Calculated properties

Within r²SCAN on PBEsol geometries, Cl randomly substituted for N in zirconium mononitride (ZrN) (Fm3̄m) (5.8 per 100 lattice sites, or 12% of the N sites) is found to have a density of states at the Fermi level of 0.34 states/(eV atom).